DFT results

compound & space group & system & functional & remark & result \\
\hline
tausonite (strontium titanium oxide) & - & rhodium replacing strontium (Rh$_\text{Sr}$) & DD-RSH-CAM & a charge may not be stable & zero phonon line (hole capture at charge 0) 2.81 eV; relaxation energy (hole capture at charge 0) 1.45 eV; mean phonon energy (hole capture at charge 0) 64 meV; lower bound on the Huang Rhys factor (hole capture at charge 0) 22.6; classical barrier to nonradiative capture (hole capture at charge 0) 0.32 eV; emission peak if radiative (hole capture at charge 0) 1.37 eV \\
zinc-blende ZnS & F-43m & Ta on Zn's site & HSE06 & - & zero phonon line (electron capture at charge +2) 2.16 eV; relaxation energy (electron capture at charge +2) 0.35 eV; mean phonon energy (electron capture at charge +2) 35 meV; lower bound on the Huang Rhys factor (electron capture at charge +2) 9.9; classical barrier to nonradiative capture (electron capture at charge +2) 2.37 eV; emission peak if radiative (electron capture at charge +2) 1.81 eV \\
ordered Ga$_{0.25}$Al$_{0.75}$P & P$\bar{4}$3m & manganese replacing aluminum (Mn$_\text{Al}$), atomically ordered alloy & r2SCAN with HSE06 band edges & this method missed its lab check on levels & zero phonon line (electron capture at charge 0) 1.49 eV; relaxation energy (electron capture at charge 0) 0.25 eV; mean phonon energy (electron capture at charge 0) 36 meV; lower bound on the Huang Rhys factor (electron capture at charge 0) 7.0; classical barrier to nonradiative capture (electron capture at charge 0) 1.55 eV; emission width at 300 K (electron capture at charge 0) 0.29 eV \\
zinc-blende boron monophosphide & F$\bar{4}$3m & manganese replacing boron (Mn$_\text{B}$) & DD-RSH-CAM & this method missed its lab check on levels & zero phonon line (hole capture at charge -1) 1.53 eV; relaxation energy (hole capture at charge -1) 0.11 eV; mean phonon energy (hole capture at charge -1) 85 meV; lower bound on the Huang Rhys factor (hole capture at charge -1) 1.2; classical barrier to nonradiative capture (hole capture at charge -1) 4.80 eV; emission peak if radiative (hole capture at charge -1) 1.42 eV \\
ordered In$_{0.5}$Al$_{0.5}$P & P$\bar{4}$m2 & cobalt replacing aluminum (Co$_\text{Al}$) & HSE06 & this method missed its lab check on levels & zero phonon line (electron capture at charge 0) 2.10 eV; relaxation energy (electron capture at charge 0) 0.12 eV; emission peak if radiative (electron capture at charge 0) 1.97 eV; emission width at 300 K (electron capture at charge 0) 0.19 eV \\
ordered Mg$_{0.5}$Zn$_{0.5}$Se & P$\bar{4}$m2 & antimony replacing selenium (Sb$_\text{Se}$), atomically ordered alloy & DD-RSH-CAM & this method missed its lab check on levels & zero phonon line (hole capture at charge -1) 2.00 eV; relaxation energy (hole capture at charge -1) 0.49 eV; mean phonon energy (hole capture at charge -1) 29 meV; lower bound on the Huang Rhys factor (hole capture at charge -1) 16.7; classical barrier to nonradiative capture (hole capture at charge -1) 1.16 eV; emission peak if radiative (hole capture at charge -1) 1.51 eV \\
InAl7N8 & Cm & Ba on Al's site, an ordered alloy, on the 2a site with 4 N neighbours at a mean 1.91 Å & HSE06 & not checked against measurements & zero phonon line (electron capture at charge 0) 3.19 eV; relaxation energy (electron capture at charge 0) 0.71 eV; mean phonon energy (electron capture at charge 0) 66 meV; lower bound on the Huang Rhys factor (electron capture at charge 0) 10.7; classical barrier to nonradiative capture (electron capture at charge 0) 2.17 eV; emission peak if radiative (electron capture at charge 0) 2.48 eV \\
zircon-type ZrSiO$_4$ & - & boron replacing oxygen (B$_\text{O}$) & HSE06 & a charge may not be stable & zero phonon line (hole capture at charge +2) 3.71 eV; relaxation energy (hole capture at charge +2) 1.88 eV; mean phonon energy (hole capture at charge +2) 78 meV; lower bound on the Huang Rhys factor (hole capture at charge +2) 24.0; classical barrier to nonradiative capture (hole capture at charge +2) 0.44 eV; emission peak if radiative (hole capture at charge +2) 1.83 eV \\
GaAl7N8 & Cm & Ir on Ga's site, an ordered alloy & HSE06 & - & zero phonon line (electron capture at charge +1) 3.01 eV; relaxation energy (electron capture at charge +1) 0.71 eV; mean phonon energy (electron capture at charge +1) 89 meV; lower bound on the Huang Rhys factor (electron capture at charge +1) 7.9; classical barrier to nonradiative capture (electron capture at charge +1) 1.88 eV; emission peak if radiative (electron capture at charge +1) 2.30 eV \\
ordered AlSb$_{0.5}$As$_{0.5}$ & P$\bar{4}$m2 & molybdenum in an interstitial position (Mo$_\text{i}$), atomically ordered alloy & HSE06 & a lower state may be missing; this method missed its lab check on levels & zero phonon line (hole capture at charge 0) 0.83 eV; relaxation energy (hole capture at charge 0) 0.12 eV; mean phonon energy (hole capture at charge 0) 39 meV; lower bound on the Huang Rhys factor (hole capture at charge 0) 3.0; classical barrier to nonradiative capture (hole capture at charge 0) 1.10 eV; emission peak if radiative (hole capture at charge 0) 0.72 eV \\
stibnite Sb2S3 & Pnma & P on Sb's site, on the 4c site with 6 S neighbours at a mean 2.84 Å & r2SCAN+rVV10 with HSE06 band edges & - & zero phonon line (electron capture at charge +2) 1.14 eV; relaxation energy (electron capture at charge +2) 0.63 eV; mean phonon energy (electron capture at charge +2) 19 meV; lower bound on the Huang Rhys factor (electron capture at charge +2) 33.9; classical barrier to nonradiative capture (electron capture at charge +2) 0.10 eV; emission width at 300 K (electron capture at charge +2) 0.43 eV \\
InAl3P4 & P-43m & Hf on Al's site, an ordered alloy & DD-RSH-CAM & this method missed its lab check on levels & zero phonon line (hole capture at charge 0) 2.02 eV; relaxation energy (hole capture at charge 0) 0.13 eV; emission peak if radiative (hole capture at charge 0) 1.88 eV; emission width at 300 K (hole capture at charge 0) 0.20 eV \\
alpha-bismuth(III) telluride & - & palladium replacing bismuth (Pd$_\text{Bi}$) & HSE06 & a charge may not be stable; this method missed its lab check on levels & zero phonon line (electron capture at charge 0) 0.48 eV \\
monoclinic arsenic(III) selenide & P2$_1$/c & bismuth replacing selenium (Bi$_\text{Se}$), Wyckoff position 4e, coordinated by 2 As at 2.45 Å on average & DD-RSH-CAM & this method missed its lab check on levels & zero phonon line (hole capture at charge -1) 1.21 eV; relaxation energy (hole capture at charge -1) 0.13 eV; mean phonon energy (hole capture at charge -1) 21 meV; lower bound on the Huang Rhys factor (hole capture at charge -1) 6.3; classical barrier to nonradiative capture (hole capture at charge -1) 2.18 eV; emission peak if radiative (hole capture at charge -1) 1.07 eV \\
B-Nb2O5 & C2/c & interstitial K & DD-RSH-CAM & a lower state may be missing; not converged with the cell's size; this method missed its lab check on levels & zero phonon line (hole capture at charge 0) 4.44 eV; relaxation energy (hole capture at charge 0) 0.72 eV; mean phonon energy (hole capture at charge 0) 91 meV; lower bound on the Huang Rhys factor (hole capture at charge 0) 8.0; classical barrier to nonradiative capture (hole capture at charge 0) 4.77 eV; emission peak if radiative (hole capture at charge 0) 3.72 eV \\